{"formula": "product complex of the gas-phase silylation Mo(N(CH3)2)4 + Si2H6 → Mo(N(CH3)2)3(SiH3) + SiH3N(CH3)2", "case": "singlet state", "xc": "ωB97X-V", "length of the extra nitrogen-silicon bond connecting the two reaction partners [Å]": 2.03, "N–Si Mayer BO (additional inter-reactant bond)": 0.55, "Hirshfeld partial charge summed over the first reactant's atoms [e]": 0.38}